Calculated properties

At the r²SCAN level, Fe3NiPt12 [P4/mmm] shows a maximum ρλ over the transport axes of 12.9 ×10⁻¹⁶ Ω m² and a transport spin polarization of 35 %.
At the r2SCAN with spin–orbit coupling level, Cs3Na2NpS6 [C2/m] shows an energy separation of the spin-split valence bands of 0.00 meV, a linear-in-k valence-band spin-splitting parameter of 0.00 eV Å, a conduction-band spin splitting of 0.00 meV and a k-linear conduction-band spin-splitting coefficient of 0.00 eV Å.
According to r2SCAN+U, AgNi2TeO6 [P1] has a volume of 11.3 Å³/atom.
At the r²SCAN level, CoRhGa2 [P4/mmm] shows a Co 3d projected DOS at the Fermi level (states/eV per Co atom) of 0.47, a Rh 4d projected DOS at the Fermi level (states/eV per Rh atom) of 0.52, a Ga 4s projected DOS at the Fermi level (states/eV per Ga atom) of 0.015 and a Ga 4p projected DOS at the Fermi level (states/eV per Ga atom) of 0.14.
At the r²SCAN level, MgHfSn2 [R-3m] shows an imaginary part of the interband dielectric function at 0.5 eV of 14, an imaginary part of the interband dielectric function at 0.75 eV of 17, an imaginary part of the interband dielectric function at 1 eV of 13, an imaginary part of the interband dielectric function at 1.25 eV of 21, an imaginary part of the interband dielectric function at 1.5 eV of 30 and an imaginary part of the interband dielectric function at 2 eV of 34.
At the r2SCAN+rVV10 level, PdSn4P2 [P2/m] shows an imaginary part of the interband dielectric function at 0.5 eV of 11, an imaginary part of the interband dielectric function at 0.75 eV of 12, an imaginary part of the interband dielectric function at 1 eV of 13, an imaginary part of the interband dielectric function at 1.25 eV of 13, an imaginary part of the interband dielectric function at 1.5 eV of 14 and an imaginary part of the interband dielectric function at 2 eV of 19.
At the r2SCAN+rVV10 level, La6CTe5 [C2/m] shows an unscreened Drude plasma energy of 2.96 eV, a minimum principal-axis bare plasma energy ħω_p,min of 2.89 eV, a lowest plasmon energy of 10.75 eV, a percentage of solar radiation absorbed by an opaque slab of 65 %, a visible light transmittance of a 10 nm film of 68 % and a spectral width of the indefinite-permittivity range of 0.00 eV.
At the r²SCAN level, Li7NpS6 [R3] shows a mean net atomic charge of Li from Bader analysis of 0.89 e, a mean net atomic charge of Np from Bader analysis of 2.07 e and a mean net atomic charge of S from Bader analysis of -1.38 e.
According to r2SCAN+rVV10, C7H7Ag2BrO8S [P-1] has a hole density-of-states effective mass of 14 mₑ, a Nv at 300 K of 1.4e+21 per cm³ and an energy offset between the first and second valence bands of 0.01 eV.
At the r2SCAN+rVV10 level, Cu2SiTe4 [I-42m] shows a wavelength of the reflectance dip of 640 nm and a reflectance at the dip of 13 %.
According to r²SCAN, ZrRhIrAl [F-43m] has a Zr 4d projected DOS at the Fermi level (states/eV per Zr atom) of 0.41, a Rh 4d projected DOS at the Fermi level (states/eV per Rh atom) of 1.07, an Ir 5d projected DOS at the Fermi level (states/eV per Ir atom) of 0.60 and an Al 3p projected DOS at the Fermi level (states/eV per Al atom) of 0.27.
According to r²SCAN, Sc10Sn3Te3 [P-62m] has a magnetic moment per atom of 0.21 μB/atom.
At the r²SCAN level, Sc3InAl2 [P4/mmm] shows an imaginary part of the interband dielectric function at 3 eV of 14 and an imaginary part of the interband dielectric function at 5 eV of 9.1.
At the r²SCAN level, Hf4MoC3N2 [R-3m] shows a formation energy of -1.24 eV per atom.
At the r²SCAN level, CaIrAsO6 [P-31c] shows a B/G of 2.12, a longitudinal sound velocity of 5.73 km s⁻¹, a speed of sound (transverse waves) of 3.08 km s⁻¹, a mean sound velocity vm of 3.44 km s⁻¹, a T_Debye of 444 K and an amorphous limit of the lattice thermal conductivity of 1.2 W/(m·K).
At the r2SCAN+rVV10 level, Li2Tl2Se3S [C2] shows a hull distance of 26 meV atom⁻¹, an E_coh of 3.12 eV per atom, a mass density of 5.55 g cm⁻³ and a DFT+SOC formation energy of -0.722 eV per atom.
According to r²SCAN, YPd4Zn8 [I4/mmm] has a mean net atomic charge of Y from Bader analysis of 1.75 e, a mean net atomic charge of Pd from Bader analysis of -0.74 e and a mean net atomic charge of Zn from Bader analysis of 0.15 e.
According to r²SCAN, Ti2Zn2C [R-3m] has a maximum ρλ over the transport axes of 28.6 ×10⁻¹⁶ Ω m².
At the r²SCAN level, LaSc2NiRh2Sn3 [Amm2] shows a real part of the relative permittivity at 633 nm of 4.6 and an imaginary dielectric function ε2(633 nm) of 22.
At the r²SCAN level, η-Ti3N2 [R-3m] shows a titanium 3d occupation number per atom of 2.6, a mean energy of the filled titanium 3d states measured from the Fermi level of -2.63 eV, a nitrogen 2p occupation number per atom of 4.2 and a mean energy of the filled nitrogen 2p states measured from the Fermi level of -5.44 eV.
At the r²SCAN level, Au2InGa3 [P-4m2] shows a mean imaginary dielectric constant ε₂ due to interband transitions at wavelengths of 800 to 2500 nm of 34.
According to r²SCAN, Mg3Ir2Al7 [C2/c] has an iridium 5d occupation number per atom of 8.4, a mean energy of the filled iridium 5d states measured from the Fermi level of -3.58 eV, an aluminum 3p occupation number per atom of 2.4 and a mean energy of the filled aluminum 3p states measured from the Fermi level of -3.64 eV.
At the r2SCAN+rVV10 level, spinel Y2CdS4 [Fd-3m] shows an elastic modulus c11 of 90.8 GPa, an elastic modulus c12 of 59.6 GPa and an elastic modulus c44 of 30.5 GPa.
According to r2SCAN+U, U5O12Cl [Pmma] has a magnetic moment per atom of 0.00 μB/atom.
According to r2SCAN+U, AlCrTiO6 [P4_2nm] has a magnetization of 0.14 T and a Fermi-level spin polarization of 100 %.
At the r²SCAN level, YCu4Ge2 [Cmmm] (remark: metallic, and in good metals electrons carry most of the heat) shows a B/G of 2.20, a longitudinal sound velocity of 4.99 km s⁻¹, a speed of sound (transverse waves) of 2.66 km s⁻¹, a mean sound velocity vm of 2.97 km s⁻¹, a T_Debye of 356 K and an amorphous limit of the lattice thermal conductivity of 0.93 W/(m·K).
At the r²SCAN level, V6Cr5Ni [Immm] shows a vanadium 3d occupation number per atom of 3.9, a mean energy of the filled vanadium 3d states measured from the Fermi level of -1.71 eV, a chromium 3d occupation number per atom of 5.2, a mean energy of the filled chromium 3d states measured from the Fermi level of -1.70 eV, a nickel 3d occupation number per atom of 8.7 and a mean energy of the filled nickel 3d states measured from the Fermi level of -2.74 eV.
According to r²SCAN, PmSmY2N4 [P2/m] has an electron effective mass for density of states calculations of 0.51 mₑ, an electron effective density of states (Nc) at 300 K of 9.1e+18 per cm³, a CB1–CB2 separation of 0.00 eV, an effective mass of holes of 0.50 mₑ, a hole density-of-states effective mass of 1.0 mₑ and a Nv at 300 K of 2.5e+19 per cm³.
According to r2SCAN+rVV10, AcSbOSe2 [P4/nmm] has a principal EFG component Vzz at the O site of 1.07 ×10²¹ V/m², an electric field gradient asymmetry η at the oxygen nucleus of 0.00, an O quadrupolar coupling constant CQ (absolute value) of 0.665 MHz and a highest NQR transition frequency for O of 0.199 MHz.
According to r²SCAN, Rb2Pd3S4 [Fmmm] has a mean net atomic charge of Rb from Bader analysis of 0.84 e, a mean net atomic charge of Pd from Bader analysis of 0.27 e and a mean net atomic charge of S from Bader analysis of -0.62 e.
At the r2SCAN+rVV10 level, C19H15N2P [P-1] shows a principal EFG component Vzz at the P site of -14.8 ×10²¹ V/m² and an electric field gradient asymmetry η at the phosphorus nucleus of 0.51.
At the r2SCAN+U shifted to the HSE06 gap level, NiW3(PO4)6 [P1] shows a theoretical energy difference ΔE (absorption onset minus band gap) of 0.07 eV, an optical absorption edge at 10 μm⁻¹ (direct transitions only) of 3.12 eV, a direct contribution to the absorption coefficient at 589 nm of 0.68 per μm and an ideal PCE at 0.5 μm absorber thickness (direct transitions only) of 21.6 %.